Computed values

Compound	Theory	d$_{TS}$(C-H), breaking bond [Å]	Imaginary frequency of the transition state (magnitude, rigid slab) [1/cm]	net QTAIM charge on the adsorbate in the transition state [e]	Zero-point vibrational energy correction to the forward reaction barrier [eV]
formation of cyclo[CCCHCHCHCH]* and H* from cyclo[CCHCHCHCHCH]* on the Ru(10-11) facet	rev-vdW-DF2	1.63	858	-0.76	-0.13